First-principles data

Task: estimate the PBE result for TiB (Pnma) (+3% biaxial strain in the (100) plane, other dimensions held) (remark: doubtful).
Answer: energy relative to the unstrained cell 29.07 meV/atom

Q: What does PET-OMAD-S (machine-learned potential) give for SnGeSe$_{2}$ (No. 166) (-0.75% axial strain in the [1$\bar{1}$00] direction)?
A: The energy relative to the unstrained cell is 0.243 meV/atom and the uniaxial stress, positive in tension is -0.438 GPa.

Q: What does PBE give for a sheet of MoS2 (+1% biaxial strain in its plane)?
A: The energy relative to the unstrained cell is 2.785 meV/atom and the mean in-plane stress, positive in tension is 1.587 N/m.

Q: What does EAM (force field) give for NiPtCoFe (No. 47) (+1.6% (001) biaxial strain)?
A: The energy relative to the unstrained cell is 1.952 meV/atom and the mean in-plane stress, positive in tension is 1.526 GPa.

Q: What does PET-OMat-S (machine-learned potential) give for an atomically thin sheet of GST124 (in-plane strain: +2%, biaxial)?
A: The energy relative to the unstrained cell is 4.326 meV/atom and the mean in-plane stress, positive in tension is 1.452 N/m.

Task: estimate the CHGNet 0.3.0 (machine-learned potential) result for Sr2TiNbO6 (P4/mmm) (+2.25% shear strain between [110] and [001]).
Answer: energy relative to the unstrained cell 0.977 meV/atom and shear stress 1.104 GPa

Task: estimate the PET-OMat-S (machine-learned potential) result for Sc$_{3}$Li$_{2}$NaN$_{3}$Cl$_{3}$ (No. 8) (+2.4% (010) biaxial strain).
Answer: energy relative to the unstrained cell 6.220 meV/atom and mean in-plane stress, positive in tension 2.614 GPa

Task: estimate the MACE-MPA-0 (machine-learned potential) result for Zn$_{5}$S$_{3}$SeTe (No. 160) (-3.6% (0001) biaxial strain).
Answer: energy relative to the unstrained cell 22.35 meV/atom and mean in-plane stress, positive in tension -4.642 GPa

Q: What does PET-OMAD-S+D3(BJ) (machine-learned potential) give for cubic perovskite cesium cadmium fluoride (-0.8% (001) biaxial strain)?
A: The energy relative to the unstrained cell is 0.959 meV/atom and the mean in-plane stress, positive in tension is -1.124 GPa.

Task: estimate the MACE-MPA-0+D3(BJ) (machine-learned potential) result for Zn$_{2}$Cd$_{3}$MgO$_{6}$ (No. 156) ([11$\bar{2}$0]–[1$\bar{1}$00] shear strain: +2.25%).
Answer: energy relative to the unstrained cell 0.598 meV/atom and shear stress 0.601 GPa

Q: What does PBE give for Sc$_{3}$Y$_{2}$N$_{5}$ (No. 12) ([001]–[010] shear strain: +1.2%)?
A: The energy relative to the unstrained cell is 0.757 meV/atom and the shear stress is 1.574 GPa.

Task: estimate the optB88-vdW result for GeSiO$_{4}$ (No. 82) (-2% (001) biaxial strain) (remark: doubtful: it includes the strain energy of another functional's geometry).
Answer: energy relative to the unstrained cell -0.059 meV/atom

Task: estimate the PBE result for CuAlSSe (R3m) (-2.25% biaxial strain in the (11-20) plane).
Answer: energy relative to the unstrained cell 5.213 meV/atom and mean in-plane stress, positive in tension -1.913 GPa

Task: estimate the PBEsol result for Hf$_{2}$SrBaO$_{6}$ (No. 123) (-1.5% (001) biaxial strain) (remark: doubtful).
Answer: energy relative to the unstrained cell 8.708 meV/atom

Task: estimate the rigid-ion Morse (force field) result for orthorhombic Zr2CaBaO6 (Imm2) (+4.5% [001]/[010] shear strain).
Answer: energy relative to the unstrained cell 6.589 meV/atom and shear stress 3.344 GPa

Task: estimate the PET-OMAD-S (machine-learned potential) result for MoWZr$_{2}$N$_{4}$ (No. 8) (+1% (001) biaxial strain).
Answer: energy relative to the unstrained cell 3.821 meV/atom and mean in-plane stress, positive in tension 5.482 GPa

Task: estimate the PBEsol result for A15 trimolybdenum silicide (No. 223) (-1% (110) biaxial strain).
Answer: energy relative to the unstrained cell 4.507 meV/atom and mean in-plane stress, positive in tension -4.924 GPa

Task: estimate the MACE-MPA-0+D3(BJ) (machine-learned potential) result for PtHfS$_{4}$ (No. 10) (-4.5% axial strain in the [001] direction).
Answer: energy relative to the unstrained cell 11.76 meV/atom and uniaxial stress, positive in tension -4.201 GPa

Q: What does SevenNet-l3i5 (machine-learned potential) give for ZnGePAs (No. 24) (-2% axial strain in the [010] direction)?
A: The energy relative to the unstrained cell is 1.322 meV/atom and the uniaxial stress, positive in tension is -0.944 GPa.

Q: What does PET-MAD-S 1.6 (machine-learned potential) give for WAl5 (P6322) (+0.8% uniaxial strain along [0001])?
A: The energy relative to the unstrained cell is 0.662 meV/atom and the uniaxial stress, positive in tension is 1.817 GPa.

Task: estimate the LDA result for Ge$_{4}$S$_{2}$SeTe (No. 6) (-2% (001) biaxial strain).
Answer: energy relative to the unstrained cell 6.772 meV/atom and mean in-plane stress, positive in tension -2.470 GPa

Task: estimate the PBE result for SnSi2Ge3 (I-4m2) (-1.5% biaxial strain in the (001) plane) (remark: doubtful).
Answer: energy relative to the unstrained cell 4.234 meV/atom

Task: estimate the MACE-MPA-0 (machine-learned potential) result for an atomically thin sheet of MoTaO$_{4}$ (in-plane strain: -1.5%, biaxial).
Answer: energy relative to the unstrained cell 8.142 meV/atom and mean in-plane stress, positive in tension -3.305 N/m

Task: estimate the CHGNet 0.3.0 (machine-learned potential) result for LuYO$_{3}$ (No. 156) (-1.5% (0001) biaxial strain).
Answer: energy relative to the unstrained cell 4.649 meV/atom and mean in-plane stress, positive in tension -3.722 GPa

Q: What does PW91 give for tetragonal BaTiO3 (P4mm) (-0.5% biaxial strain in the (001) plane)?
A: The energy relative to the unstrained cell is 0.532 meV/atom and the mean in-plane stress, positive in tension is -1.171 GPa.

Q: What does PBE give for monoclinic AlGaIn2Sb4 (Cm) (biaxially strained by +4.5% in the (001) plane)?
A: The energy relative to the unstrained cell is 28.24 meV/atom and the mean in-plane stress, positive in tension is 2.904 GPa.

Q: What does SevenNet-l3i5 (machine-learned potential) give for PdNiGe$_{2}$ (No. 31) (-3% (001) biaxial strain)?
A: The energy relative to the unstrained cell is 10.05 meV/atom and the mean in-plane stress, positive in tension is -3.552 GPa.

Q: What does SevenNet-l3i5+D3(BJ) (machine-learned potential) give for ZrTi3O8 (P2/m) (-2% biaxial strain in the (010) plane)?
A: The energy relative to the unstrained cell is 9.392 meV/atom and the mean in-plane stress, positive in tension is -6.855 GPa.

Task: estimate the MACE-MPA-0 (machine-learned potential) result for Cu$_{2}$SiO$_{4}$ (No. 141) (-0.75% axial strain in the [001] direction) (remark: doubtful: it relaxed to a cell whose proportions differ from the given one's by over 8%).
Answer: energy relative to the unstrained cell 0.061 meV/atom and uniaxial stress, positive in tension -0.226 GPa

Task: estimate the SevenNet-l3i5+D3(BJ) (machine-learned potential) result for clinoenstatite-type magnesium metagermanate (+4.5% axial strain in the [001] direction).
Answer: energy relative to the unstrained cell 13.36 meV/atom and uniaxial stress, positive in tension 8.709 GPa

Task: estimate the MACE-MPA-0 (machine-learned potential) result for Zr$_{3}$HfO$_{8}$ (No. 21) (+1.5% (100) biaxial strain).
Answer: energy relative to the unstrained cell 3.582 meV/atom and mean in-plane stress, positive in tension 2.561 GPa

Q: What does EAM (force field) give for Al$_{8}$MoTi$_{3}$ (No. 44) (under biaxial strain of +3% in the (001) plane, other dimensions fixed)?
A: The energy relative to the unstrained cell is 8.331 meV/atom and the mean in-plane stress, positive in tension is 2.446 GPa.